Calculated properties

Within ωB97X-D3(BJ), gaseous InCl2(OSiMe3)⁺ (doublet, cation of: dichloro(trimethylsiloxo)indium) is found to have a Hirshfeld spin population on the trimethylsiloxo ligand of 1. Within r²SCAN, Cd on Hf's site in monoclinic HfO2 (space group P21/c) (charge -2, atom: Hf with 7 O at 1.95 to 2.30 Å, 3.9 Å from the defect) is found to have a ground-state Bader charge of Hf of 2.62 e and a shift in the QTAIM atomic charge of Hf from its value in the defect-free crystal of -0.03 e. An O atom (bonded to 2 In and 1 Ga; to 2 In and 2 Ga without the defect; 1.82 Å from the defect) at an O vacancy holding one H (charge +1; as H on metal; the missing O was bonded to 2 In and 2 Ga; nearest metals In at 2.2 Å, Ga at 2.4 Å, Ga at 2.4 Å, In at 2.8 Å and Ga at 3.4 Å) in non-crystalline In-Ga oxide of metal composition In:Ga = 1:1 was studied in HSE06 on r2SCAN geometries (remark: such values missed their lab check; a learned potential made the glass), where its ¹⁷O NMR quadrupolar coupling parameter C_Q equals 5.83 MHz. Within PW6B95-D3(BJ)//ωB97X-D3(BJ), the gas-phase reaction Zr(N(CH3)2)4 + HOSiH2OSiH2OH → Zr(OSiH2OSiH2OH)(N(CH3)2)3 + HN(CH3)2 (second reactant: a molecular model of a pair of neighbouring silanols; surface modeled: silica) (remark: not checked against measurements; a species has a lower, rearranged form) is found to have an enthalpy change of the reaction at 298 K of -117.7 kJ mol⁻¹. H atom elimination upon electron attachment to isolated SnH2(NH3) yielding SnH(NH3)⁻ as fragments held weakly together was studied in r2SCAN-D4//ωB97X-D3(BJ) (remark: not checked against measurements), where its Eth (thermochemical, 0 K) equals 1.88 eV. An ordered monolayer of the amine C8H19N (R-NH2 → RNH2*, R = octyl) on adsorbate-free Cu(111) surface (3.64 molecules per nm², 1 per cell) was studied in rev-vdW-DF2 (remark: this kind of calculation missed its lab check; such tilts were far too large), where its cant angle of the chains from the surface normal equals 54 °. A C atom (bonded to 2 H, C and Ru, and to 3 Mo of the surface) of intact adsorbed (2,4-dimethylpentadienyl)(ethylcyclopentadienyl)ruthenium on bare Mo(110) slab (coverage 0.89 per nm²) was studied in r2SCAN ΔSCF on r2SCAN+rVV10 geometries (remark: not checked against measurements; partly dissociated, with a bond stretched by over 18%), where its core-level C 1s binding-energy shift (relative to C bonded to 2 H, C and Ru in gaseous Ru(EtCp)(dmpd), after adding the adsorbate-free surface's work function) equals 0.54 eV, its initial-state part of the C 1s shift (relative to C bonded to 2 H, C and Ru in gaseous Ru(EtCp)(dmpd), after adding the adsorbate-free surface's work function) equals 3.22 eV and its final-state (screening) part of the C 1s shift (relative to C bonded to 2 H, C and Ru in gaseous Ru(EtCp)(dmpd), after adding the adsorbate-free surface's work function) equals -2.68 eV. Within rev-vdW-DF2, Al(N(CH3)2)2Cl adsorbed on Al/Sc-terminated Al3Sc(111) is found to have an adsorbate Al–Cl bond length of 2.16 Å. An ordered monolayer of the thiol C6H6S (R-SH → RS* + H*, R = phenyl, H* on a surface anion) on bare m-ZrO2(-111) surface (4.51 molecules per nm², 2 per cell) was studied in rev-vdW-DF2 (remark: not checked against measurements; protons moved, so the layer isn't quite the equation's product), where its grafting energy per molecule from the vapour onto the ungrafted surface (favourable when negative) equals -1.29 eV and its SAM formation energy per area vs the unfunctionalized surface and gas-phase precursor (favorable when negative) equals -5.8 eV/nm². anatase-phase TiO2 with 2 Y substituted for Ti and 1 O atom removed in a cell of 8 formula units (lowest arrangement found, stress-free, space group P1) was studied in r2SCAN+rVV10 (remark: not checked against measurements; the anatase cell is probably only metastable; the anatase cell is partly reconstructed), where its shortest lattice parameter equals 3.598 Å, its median cell edge length equals 3.773 Å, its maximum cell edge length, max(a, b, c) equals 10.630 Å, its volume per f.u. equals 35.92 Å^3 and its max. displacement from ideal site equals 1.55 Å. The O self-interstitial neighboring H in an interstitial position in InGaZnO4 (space group #10) (Ga and Zn ordered in rows, charge 0, spin 1/2, about C1 symmetry, nucleus: Ga with 5 O at 1.84 to 2.17 Å, 3.58 Å from the atom with the most spin) was studied in r2SCAN on HSE06 geometries (remark: this charge is never the stable one), where its CQ(⁶⁹Ga) equals 12.1 MHz and its spin-up minus spin-down electron count in the atom's Voronoi cell equals 0.001 electrons. Within HSE06, the polar Pca2₁ phase of HfO2 with 6.25 cat.% Nb and N on 3.12% of anion sites (stress-free, one quasi-random Hf30Nb2O62N2 cell) (remark: not checked against measurements) is found to have a direction-averaged optical permittivity of 4.60. Within r2SCAN+rVV10//rev-vdW-DF2, SiH3CH2CHCH2* → CH2CHCH2* + SiH3* on Ni-terminated δ-Ni2Si(100) (b < a < c) (remark: not checked against measurements) is found to have a reaction energy with each species adsorbed separately of -0.25 eV. the aqueous cleavage of the Si-N bond of SiF3-NHSiH3 (a cluster model of silicon nitride) by NH2OH (by its O) (3 further explicit waters, etchant at 1 mol/L, associative path) was studied in PBE0-D3(BJ)/SMD//B3LYP-D4 (remark: this method missed its lab check; in ωB97M-V/SMD it lies below a neighboring minimum, so is no barrier from that side), where its Gibbs free energy of TS5 (H transfer) relative to the separated reactants at 25 °C equals -15.9 kJ mol⁻¹. Within PBE0-D3(BJ), the gas-phase reaction Zr(OiPr)4 + H2O → Zr(OH)(OiPr)3 + iPrOH is found to have a transition-state imaginary wavenumber (magnitude) of 793 cm^-1, an internuclear distance of the partially broken O-H bond in the activated complex of 1.213 Å, an internuclear distance of the partially broken Zr-O bond in the activated complex of 2.198 Å, a forming O-H bond length in the transition state of 1.187 Å and a forming Zr-O bond length in the transition state of 2.222 Å. The O atom (of those within 4 Å) whose 1s level changes most at an O vacancy holding one H (charge +1) in amorphous mixed oxide of indium, gallium and zinc in the atomic proportions 4:2:3 was studied in HSE06 ΔSCF on r2SCAN geometries (remark: not checked against measurements; a learned potential made the glass; without the cell's charged background, about 0.2 eV higher per unit of positive charge; some sites include a lasting rearrangement of the glass), where its average O 1s binding energy shift of 18 sites with respect to the O average in the defect-free film equals 0.20 eV, its O 1s BE shift vs. the defect-free film's O mean (lowest of 18 sites) equals -0.35 eV and its highest of 18 site-resolved oxygen 1s binding-energy shifts, with the oxygen mean in the defect-free film taken as zero equals 0.75 eV. Within ωB97X-D3(BJ), gaseous TiF2(OH)2⁻ (doublet, anion of: difluorodihydroxotitanium) is found to have a zero-point energy of 0.788 eV, a lowest harmonic vibrational frequency of 113 cm^-1 and a highest normal-mode frequency (harmonic) of 3872 cm^-1. The reaction O-H* + Ru(EtCp)2 → O-Ru(EtCp)* + EtCpH (Ru(EtCp)2 = bis(ethylcyclopentadienyl)ruthenium) at a full inhibitor layer of butylphosphonic acid (bound by BuPO3H2 + OH* → PC4H10O3* + H2O; 3.4 per nm²) on amorphous SiO2 with 4.1×10¹⁴ OH/cm² (1.45 nm² cell, gas at 10 Pa) was studied in transition-state theory on r2SCAN+rVV10 (remark: not checked against measurements; from a constrained structure, not a true saddle; one patch of a glass that a learned potential made; the final products' energy is unknown; the slab has a lower form; with estimated vibrations), where its log10(net TOF / s⁻¹) at 150 °C, without competing reactions equals -87.4, its log10(net TOF / s⁻¹) at 250 °C, without competing reactions equals -71.3 and its log10(net TOF / s⁻¹) at 350 °C, without competing reactions equals -60.4. Within scalar-relativistic PBE0, an isolated neutral He–Tl atom pair (lowest electronic state found, relative to the separate atoms) (remark: not checked against measurements; lacks spin-orbit coupling, which matters here) is found to have a two-body interaction energy at 1.2 Å separation of 12.25 eV, a two-body interaction energy at 1.3 Å separation of 8.372 eV, a two-body interaction energy at 1.4 Å separation of 5.784 eV, a two-body interaction energy at 1.5 Å separation of 4.033 eV, a two-body interaction energy at 1.6 Å separation of 2.830 eV and a two-body interaction energy at 1.8 Å separation of 1.408 eV. Within r2SCAN+rVV10, Er-substituted wurtzite AlN (4.17% cation-site substitution) (stress-free, one quasi-random Al46Er2N48 cell) is found to have a clamped static relative permittivity perpendicular to the c axis of 8.05 and an ε33^S (static) of 9.55. SiC (polytype 3C, space group F-43m, dopant P, Si-site dopant occupancy 3.7%, concentration 1.8×10²¹ cm⁻³) (periodic array of neutral dopants, at the undoped r2SCAN lattice, no spin-orbit coupling) was studied in TASK on r2SCAN geometries (remark: the same calculation in HSE06 missed its lab check), where its Fermi level position with respect to the valence band edge (EF − Ev) equals 2.683 eV, its electron optical mass equals 0.358 mₑ and its unscreened free-carrier plasma energy equals 2.63 eV. Within transition-state theory with Eckart tunneling on PW6B95-D3(BJ)//ωB97X-D3(BJ), the gas-phase silylation Ir(acac)(CO)2 + SiHCl3 → Ir(SiCl3)(CO)2 + Hacac (Hacac: acetylacetone (enol), acac: acetylacetonate) (remark: not checked against measurements) is found to have a log10 rate constant (cm3 molecule-1 s-1, 100 °C, high-P limit) of -27.1, a log10 rate constant (cm3 molecule-1 s-1, 200 °C, high-P limit) of -24.4, a log10 rate constant (cm3 molecule-1 s-1, 300 °C, high-P limit) of -22.7 and a log10 rate constant (cm3 molecule-1 s-1, 400 °C, high-P limit) of -21.5. Within DD-PBE0, an O vacancy holding two H in amorphous In-Ga oxide (In:Ga = 3:1) (8 sampled sites that can trap electrons, Fermi level at the conduction band minimum) (remark: a learned potential made the glass; not checked against measurements) is found to have a fraction of sites with stable charge state +2 of 100 %. Within r2SCAN+rVV10, tetragonal P42/nmc Hf0.5Zr0.5O2 with La and Ta substituting 3.12% and 3.12% of the cations, respectively (stress-free, one quasi-random Hf15Zr15LaTaO64 cell) (remark: this method missed its lab check; functionals disagree widely) is found to have a mean strain-clamped static permittivity, electronic plus ionic of 65.8, a lowest principal static κ at fixed strain of 18.7, a second-largest principal static permittivity at constant strain of 79.3 and a maximum principal value of the clamped static dielectric tensor (constant strain) of 99.4. the gas-phase dissociation AlMe(dmae) → Al(dmae) + CH3 (dmae: 2-dimethylaminoethoxo) was studied in ωB97M-V//ωB97X-D3(BJ) (remark: not checked against measurements), where its BDE at 0 K equals 1.67 eV. Within r²SCAN, wurtzite AlN:Y with 16.7% cation substitution and Y columns running along the c axis (stress-free, Al40Y8N48 cell, single domain) (remark: not checked against measurements) is found to have a stress-form piezoelectric constant (e33) of 1.65 C/m2, a stress-form piezoelectric constant (e31) of -0.65 C/m2, a stress-form piezoelectric constant (e15) of -0.38 C/m2 and an e31,f of -1.21 C/m2. Within rev-vdW-DF2, CH3C adsorbed on the Si-terminated TiSi(210) surface (b < c < a) is found to have a sum of net atomic Bader charges over the adsorbate of -1.35 e, an adsorption-induced work function change at a coverage of one adsorbate per 0.97 nm² of -0.29 eV and a largest harmonic frequency of the adsorbed species of 2995 cm^-1. The O self-interstitial neighboring the O self-interstitial in sapphire (Al2O3) (charge -1, spin 1/2, about C1 symmetry, nucleus: O with 4 Al at 1.81 to 2.03 Å, 4.05 Å from the atom with the most spin) was studied in HSE06 (remark: this charge is never the stable one), where its isotropic part of the ¹⁷O hyperfine tensor equals -24.6 MHz, its ¹⁷O dipolar hyperfine coupling T (A∥ = a_iso + 2T) equals -6.61 MHz, its electric quadrupole interaction constant eQV_zz/h of O-17 equals 1.93 MHz, its ηQ equals 0.72, its spin-up minus spin-down electron count in the atom's Voronoi cell equals 0.036 electrons and its site-projected net spin of s character (PAW sphere) equals 0.003 electrons. Zn_Mo in free-standing monolayer 2H-MoTe2 was studied in HSE06 (remark: such sites, shapes and spins missed their lab check), where its Bader charge of the Zn atom in charge state -1 equals 0.57 e, its d(Zn–Te) to the nearest neighbour at q = -2 equals 2.60 Å and its Bader charge of the Zn atom in charge state -2 equals 0.59 e. Within harmonic transition-state theory on optB88-vdW//rev-vdW-DF2, the reaction Si3H8* + Cl* → SiH3SiH2SiH2* + HCl* on Si-terminated ZrSi2(021) (axes c < a < b) (remark: the same calculation in rev-vdW-DF2 missed its lab check on barriers; a pose with a barely broken bond is lower; a lower minimum lies just before the saddle; probably too high; only an estimate, as no saddle converged; further bonds break past the saddle) is found to have a log₁₀(k1/s⁻¹), forward step, per site with θ = 1 for each adsorbed reactant, T = 200 °C of 3.3, a log₁₀(k1/s⁻¹), forward step, per site with θ = 1 for each adsorbed reactant, T = 300 °C of 5.2 and a log₁₀(k1/s⁻¹), forward step, per site with θ = 1 for each adsorbed reactant, T = 400 °C of 6.5. Within RPBE//rev-vdW-DF2, the reaction cyclo[C(CCH2)CCHCHCH]* → cyclo[CCCHCHCH]* + CH2C* on Si-terminated NiSi2(111) (remark: not checked against measurements) is found to have a reaction energy with each species adsorbed separately of 0.62 eV. Within PBEsol on r2SCAN+rVV10 geometries, an unsupported (010) nanosheet comprising 6 cationic layers of m-Hf0.5Zr0.5O2 (P21/c) (Hf and Zr in alternate planes, with 1 × (O replaced by 2 F) on each face per 27 Å² cell) (remark: not checked against measurements) is found to have a surface energy per unit area (mean of both faces, relative to the crystal and free HF and H2O at 0 K) of 0.24 J/m2, a formation energy relative to bulk monoclinic P21/c and gas-phase HF and H2O at 0 K of 67.5 meV per cation, a reaction energy relative to the bare film per O replaced by 2 F, consuming HF and releasing H2O (negative if favorable) of -1.909 eV and an absolute value of the vacuum-level discontinuity across the film of 0.24 eV.